Simulation summary

Compound; System; Theory; Remark; Result
WCl + NH2⁺ product channel in the gas-phase dissociation of WCl(NH2)⁺; -; ωB97M-V//ωB97X-D3(BJ); not checked against measurements; dissociation energy at 0 K 8.02 eV
alpha-quartz SiO2; substitutional As impurity at the Si site, charge -1, atom: As with 4 O at 1.83 to 1.94 Å, part of the defect; PBEsol ΔSCF on r²SCAN geometries; such values missed their lab check; As 3d XPS chemical shift vs. As on the Si site (q = +1) -4.59 eV
sapphire (Al2O3); substitutional Zr impurity at the Al site; HSE06; this method missed its lab check on levels; "zero-phonon line (ZPL) for hole capture at q = 0 6.12 eV; Franck–Condon relaxation energy on hole trapping by the 0 charge state 1.13 eV; average phonon energy for hole capture in charge state 0 93 meV; lower limit on the Huang–Rhys factor for hole capture by a center of charge 0 12.2; classical hole capture barrier (q = 0) 5.49 eV; emission peak energy for radiative hole capture in charge state 0 4.99 eV"
free-standing (111) slab of cubic (Fm-3m) ZrO2 with 5 cation layers; bare, held to its symmetry; one-shot HSE06 on r²SCAN+rVV10 orbitals and geometries; "not checked against measurements; keeps its phase only while its symmetry is held; the k-mesh can miss a band edge"; "ionization energy averaged over both surfaces 7.92 eV; mean electron affinity of the two faces 2.67 eV; calculated E_g (counting any surface states) 5.25 eV"
reaction Rh(hfac)(CO)* → Rh(hfac)* + CO* on Rh(211); hfac: hexafluoroacetylacetonate; r²SCAN+rVV10//rev-vdW-DF2; "this method puts whole depositions too far uphill; the slab's lower magnetic state isn't used"; surface reaction energy ΔE, each adsorbate in its own cell -0.20 eV
gaseous NiCl(OH)⁻; anion of: chloro(hydroxo)nickel; ωB97M-V//ωB97X-D3(BJ); -; spin multiplicity of the ground state 2
Cl on O's site in amorphous In-Ga-Zn oxide (In:Ga:Zn = 1:3:2); at an O site originally bonded to Ga at 1.89 Å, Zn at 1.99 Å, Zn at 1.99 Å, Zn at 2.00 Å, Fermi level at the conduction band minimum, against ½Cl2 and ½O2; r²SCAN; "a learned potential made the glass; not checked against measurements; one site in one model; in a larger cell the conduction band may take its electrons; the ion has left its site, so it's more like an interstitial near a neutral vacancy; includes a lasting rearrangement of the glass"; formation energy of the defect in the -1 charge state 3.52 eV
C–C scission step star-C4* → CCC* + C* on the Mo (321) facet; star-C4: three bare carbon atoms around a fourth; rev-vdW-DF2; this method missed its lab check; E_TS − E_IS, with the adsorbed reactant as initial state 0.21 eV